Calculated properties

Task: estimate the PBE+U result for trigonal Pb<sub>3</sub>Fe<sub>2</sub>Ge<sub>4</sub>O<sub>14</sub> (P321).
Answer: largest local magnetic moment (spin contribution) 4.180 μ_B

Q: What does DFT (PBEsol) give for monoclinic Zr<sub>3</sub>GeO<sub>8</sub> (Cm)?
A: The average of the 6 shortest interatomic distances from the Zr site is 2.086 Å.